Calculated properties

According to r²SCAN, Ti3NS3 [P21/m] has a reflectance (450 nm) of 33 %, a reflectance (550 nm) of 42 %, a reflectance (633 nm) of 46 % and a reflectance (650 nm) of 46 %.
At the r²SCAN+rVV10 level, Sr3AuSn3Bi2 [P-62m] shows a reflectance (450 nm) of 59 %, a reflectance (550 nm) of 49 %, a reflectance (633 nm) of 47 % and a reflectance (650 nm) of 46 %.
According to r²SCAN, Zr4IrZn [I422] has a reflectance (450 nm) of 54 %, a reflectance (550 nm) of 56 %, a reflectance (633 nm) of 59 % and a reflectance (650 nm) of 60 %.
At the r²SCAN level, Pr2Co2Al [Immm] shows a reflectance (450 nm) of 54 %, a reflectance (550 nm) of 56 %, a reflectance (633 nm) of 58 % and a reflectance (650 nm) of 59 %.
According to r²SCAN, TiRhPtZn [I-4m2] has a reflectance (450 nm) of 50 %, a reflectance (550 nm) of 53 %, a reflectance (633 nm) of 54 % and a reflectance (650 nm) of 53 %.
At the r²SCAN level, Y2RhZn2 [C2/c] shows a reflectance (450 nm) of 52 %, a reflectance (550 nm) of 51 %, a reflectance (633 nm) of 54 % and a reflectance (650 nm) of 55 %.
At the r²SCAN level, Sr2Au2Ga [C2/c] shows a reflectance (450 nm) of 58 %, a reflectance (550 nm) of 62 %, a reflectance (633 nm) of 67 % and a reflectance (650 nm) of 67 %.
According to r²SCAN, TaNbGa2 [Pmc21] has a reflectance (450 nm) of 48 %, a reflectance (550 nm) of 49 %, a reflectance (633 nm) of 51 % and a reflectance (650 nm) of 52 %.
At the r²SCAN level, Ba2Pt4AgIn3 [P-4m2] shows a reflectance (450 nm) of 44 %, a reflectance (550 nm) of 51 %, a reflectance (633 nm) of 58 % and a reflectance (650 nm) of 60 %.
At the r²SCAN level, Hf6NiGe2 [P-62m] shows a reflectance (450 nm) of 51 %, a reflectance (550 nm) of 48 %, a reflectance (633 nm) of 56 % and a reflectance (650 nm) of 56 %.
According to r²SCAN, Ca2Ga [P-62m] has a reflectance (450 nm) of 44 %, a reflectance (550 nm) of 67 %, a reflectance (633 nm) of 72 % and a reflectance (650 nm) of 72 %.
According to r²SCAN, ZrNbGeC [P-3m1] has a reflectance (450 nm) of 51 %, a reflectance (550 nm) of 50 %, a reflectance (633 nm) of 49 % and a reflectance (650 nm) of 48 %.
According to r²SCAN, Y3Pt5 [Cmmm] has a reflectance (450 nm) of 48 %, a reflectance (550 nm) of 54 %, a reflectance (633 nm) of 60 % and a reflectance (650 nm) of 62 %.
At the r²SCAN level, CaMnFeP2 [I-4m2] shows a reflectance (450 nm) of 38 %, a reflectance (550 nm) of 44 %, a reflectance (633 nm) of 47 % and a reflectance (650 nm) of 45 %.
At the r²SCAN level, Ru2HfAl [Fm-3m] shows a reflectance (450 nm) of 33 %, a reflectance (550 nm) of 51 %, a reflectance (633 nm) of 45 % and a reflectance (650 nm) of 44 %.
According to r²SCAN, Sr2Ag5Ga3 [P-4m2] has a reflectance (450 nm) of 65 %, a reflectance (550 nm) of 69 %, a reflectance (633 nm) of 69 % and a reflectance (650 nm) of 68 %.
According to r²SCAN, Pt4Cu3 [C2/m] has a reflectance (450 nm) of 64 %, a reflectance (550 nm) of 68 %, a reflectance (633 nm) of 71 % and a reflectance (650 nm) of 72 %.
According to r²SCAN, HfIr2 [I41/amd] has a reflectance (450 nm) of 53 %, a reflectance (550 nm) of 53 %, a reflectance (633 nm) of 53 % and a reflectance (650 nm) of 52 %.
At the r²SCAN level, Nb3W2Mo [Imma] shows a reflectance (450 nm) of 55 %, a reflectance (550 nm) of 53 %, a reflectance (633 nm) of 57 % and a reflectance (650 nm) of 59 %.
At the r²SCAN level, Ir4CuB3 [Pmmm] shows a reflectance (450 nm) of 47 %, a reflectance (550 nm) of 46 %, a reflectance (633 nm) of 46 % and a reflectance (650 nm) of 46 %.
According to r²SCAN, Ti5Mn4Ga [P4/mmm] has a reflectance (450 nm) of 52 %, a reflectance (550 nm) of 53 %, a reflectance (633 nm) of 54 % and a reflectance (650 nm) of 54 %.
According to r²SCAN, Ca3Ni3Ge [Cmcm] has a reflectance (450 nm) of 48 %, a reflectance (550 nm) of 53 %, a reflectance (633 nm) of 54 % and a reflectance (650 nm) of 55 %.
According to r²SCAN, PdSe [P63/mmc] has a reflectance (450 nm) of 57 %, a reflectance (550 nm) of 78 %, a reflectance (633 nm) of 77 % and a reflectance (650 nm) of 76 %.
According to r²SCAN, MgRuIrSb [F-43m] has a reflectance (450 nm) of 43 %, a reflectance (550 nm) of 52 %, a reflectance (633 nm) of 48 % and a reflectance (650 nm) of 48 %.